First-principles data

[DFT (r2SCAN)] monoclinic CuAgGa2S3Te (Cm) (remark: doubtful): hole eff. mass (directional harmonic avg.) = 0.366 m_0
[optB88-vdW] tetragonal BaCu2O2 (I41/amd), -1% uniaxial strain along [100]: hole eff. mass (directional harmonic avg.) = 0.928 m_0
[DFT (PBEsol)] Pb2InNbO6 (Fm-3m) (remark: doubtful): hole eff. mass (directional harmonic avg.) = 1.602 m_0
[DFT (r2SCAN)] rhombohedral Ba2SrLu4O9 (R32), at 5 GPa: hole eff. mass (directional harmonic avg.) = 1.056 m_0
[DFT (PBEsol)] monoclinic ordered BaAl1.5Ga0.5Se4 (Pm): hole eff. mass (directional harmonic avg.) = 0.803 m_0
[WC] cubic Ag3TlTiS4 (P-43m): hole eff. mass (directional harmonic avg.) = 0.724 m_0
[DFT (PBEsol)] monoclinic In2Si2O7 (P21/m), +1.5% uniaxial strain along [100] (remark: doubtful): hole eff. mass (directional harmonic avg.) = 3.787 m_0
[r2SCAN-L] monoclinic ordered PbSe0.5Te0.5 (Cm): hole eff. mass (directional harmonic avg.) = 0.226 m_0, 50th-percentile optical transition energy = 2.688 eV
[r2SCAN+D3(BJ)] C6H10S6 (C2), at 6 GPa: hole eff. mass (directional harmonic avg.) = 2.949 m_0
[DFT (r2SCAN)] tetragonal ordered Sn0.625Ge0.375O (I4mm): hole eff. mass (directional harmonic avg.) = 1.303 m_0, 50th-percentile optical transition energy = 4.874 eV
[rVV10] triclinic C16H4Cl4N4 (P-1), -0.5% biaxial strain in the (010) plane (remark: doubtful): hole eff. mass (directional harmonic avg.) = 1.262 m_0
[mTASK] monoclinic C6H14N8NiO2 (P21/c), at 2 GPa (remark: doubtful): hole eff. mass (directional harmonic avg.) = 6.609 m_0
[MS2] SrAl2S4 (I422): hole eff. mass (directional harmonic avg.) = 1.432 m_0
[DFT (PBEsol)] tetragonal Ag3CuS2 (I41/a), +0.8% biaxial strain in the (001) plane (remark: doubtful): hole eff. mass (directional harmonic avg.) = 0.588 m_0
[hybrid DFT (HSE06)] monoclinic PbTiAs2O8 (C2/m), +4.5% biaxial strain in the (010) plane, other dimensions held (remark: doubtful): hole eff. mass (directional harmonic avg.) = 2.387 m_0
[DFT (PBEsol)] monoclinic K2AgAuS2 (C2/m): hole eff. mass (directional harmonic avg.) = 0.888 m_0, Voigt–Reuss–Hill shear modulus = 9.59 GPa, Hill Young's modulus EH = 24.45 GPa, polycrystalline Poisson's ratio ν (Hill average) = 0.275, polycrystalline longitudinal elastic wave velocity vl = 2.560 km/s
[DFT (PBEsol)] Cs4Pb2Cl4IBr3 (Amm2): hole eff. mass (directional harmonic avg.) = 0.357 m_0, 50th-percentile optical transition energy = 6.485 eV
[DFT (PBEsol)] KMg4PAs2 (P4/mmm), at 4 GPa (remark: doubtful): hole eff. mass (directional harmonic avg.) = 0.463 m_0
[DFT (r2SCAN)] LaScAl2O6 (Imm2), -0.8% biaxial strain in the (001) plane: hole eff. mass (directional harmonic avg.) = 1.088 m_0, energy difference ΔE with respect to the unstrained lattice = 1.844 meV per atom, half-trace of the in-plane stress tensor (compression negative) = -3.322 GPa
[TASK] orthorhombic ZnHF (Pmn21): hole eff. mass (directional harmonic avg.) = 0.621 m_0, 50th-percentile optical transition energy = 8.461 eV
[DFT (PBEsol)] hexagonal Ba4Ta2O9 (P63/m) (remark: doubtful): hole eff. mass (directional harmonic avg.) = 2.835 m_0
[LAK] monoclinic Si2H2Cl4 (P21/c), +1.5% uniaxial strain along [001], other dimensions held (remark: doubtful): hole eff. mass (directional harmonic avg.) = 6.684 m_0
[rVV10] monoclinic C5H10N2Se2 (C2/c), on the lattice of C5H10N2S2: hole eff. mass (directional harmonic avg.) = 2.942 m_0
[N12] monoclinic Ba2Bi2O5 (P21/c), at 1.5 GPa: hole eff. mass (directional harmonic avg.) = 1.534 m_0
[DFT (LDA)] tetragonal GeS2 (I-42d), +1% biaxial strain in the (100) plane (remark: doubtful): hole eff. mass (directional harmonic avg.) = 0.515 m_0
[rev-vdW-DF2] rhombohedral In2ZrCl6 (R-3), on the lattice of In2ZrBr6 (remark: doubtful): hole eff. mass (directional harmonic avg.) = 1.103 m_0
[AM05] tetragonal ordered SrSn0.5Ge0.5P2 (I-4): hole eff. mass (directional harmonic avg.) = 0.297 m_0
[mTASK] Ga2O6BrCl (R3m): hole eff. mass (directional harmonic avg.) = 3.423 m_0
[r2SCAN+D3(BJ)] monoclinic C8H10P2 (P21/c), at 4 GPa (remark: doubtful): hole eff. mass (directional harmonic avg.) = 2.237 m_0
[DFT (PBEsol)] Mg4BiSe2Cl (I4/mmm): hole eff. mass (directional harmonic avg.) = 0.427 m_0
[OFR2] Zn2HfSiO6 (R3): hole eff. mass (directional harmonic avg.) = 2.874 m_0
[MS2] hexagonal Kr (P63/mmc), at 0.5 GPa: hole eff. mass (directional harmonic avg.) = 2.394 m_0